First-principles data

When Sr3CaO in Pm-3m is calculated with PBEsol, the lowest ω_opt(Γ) (< 0 if imaginary) is -82.84 cm⁻¹. When Zn2Sc2S2Se3 in No. 164 (using the Zn2Al2S2Se3 cell parameters) is calculated with r2SCANh, the calculated min. direct gap is 1.434 eV. We ran HSE06 on BaSr2Ca3 in No. 123 (+1% equibiaxial strain in (100)) and found that its calculated band gap is 0.00 eV. We ran PET-OMat-S (machine-learned potential) on UAgSb2 in No. 129 and found that its lowest ω_opt(Γ) (< 0 if imaginary) is 50.74 cm⁻¹. We ran HSE06 on B3Al4As6P in No. 44 and found that its calculated band gap is 1.09 eV. We ran PBEsol on Hf5SnN8 in No. 216 and found that its lowest ω_opt(Γ) (< 0 if imaginary) is 65.16 cm⁻¹ and its double refraction (ne − no) is 0.000. We ran PBEsol on Mg3Cd2ZnTe6 in No. 156 and found that its K0 is 39 GPa. When Sr2BiSbO4BrCl in No. 6 is calculated with WC, the me* is 0.88 mₑ. We ran HSE06 on Cd2ZnSSe2 in No. 36 (+1.2% strain applied along the [100] axis) and found that its cell length a is 12.75 angstrom, its length of lattice vector b is 7.185 angstrom, its lattice parameter c is 6.748 angstrom, its mass per unit volume is 5.158 g/cm3, its average nearest-neighbor distance is 2.466 angstrom and its d_min(Se–first shell) is 2.480 angstrom. When Na2TlAsO4 in I-42m (on the lattice of Na2TlPO4) is calculated with DSH, the calculated min. direct gap is 5.711 eV. When HgSnAs2 in No. 8 is calculated with HSE06 (remark: doubtful: it includes the strain energy of another functional's geometry), the energy relative to the I-42d ordering is 60.94 meV/atom. When Mg2CrN3 in No. 15 (using the Mg2WN3 cell parameters) is calculated with PBEsol+DMFT, the highest long-lived on-site d-electron moment in the paramagnetic (PM) phase is 1.025 μ_B, the maximum equal-time d-shell moment is 1.934 μ_B and the mass enhancement m*/m is 3.173. When Li3MgIr4Zn4 in No. 8 is calculated with r2SCAN+D3(BJ)-ATM+SOC, the near-Fermi-level density of states (DOS, window half-width ≈ 0.4 eV) is 0.547 states/eV per atom. When YGeTaO6 in No. 149 (-2% equibiaxial strain in (0001)) is calculated with r²SCAN, the median ħω of optical transitions is 9.719 eV, the total energy per atom referenced to zero strain is 11.63 meV/atom and the average in-plane stress (σxx + σyy)/2 (tensile > 0) is -7.485 GPa. When Zr3Pd5 in No. 123 is calculated with PET-OMAD-S (machine-learned potential), the cell volume per atom is 17.1 Å3/atom. We ran HSE06 on CeS in No. 225 and found that its c44 is 28.09 GPa, its Poisson's ratio (Voigt–Reuss–Hill average) is 0.270, its longitudinal sound velocity vl (polycrystalline) is 5.111 km s⁻¹, its transverse acoustic velocity vT in polycrystalline form is 2.871 km s⁻¹ and its Debye characteristic temperature from elastic data is 340.4 K.